Calculations on CsPdCl$_3$ (C2/m) with r2SCAN (remark: doubtful) yield a CBM effective mass of 3.93 m_e.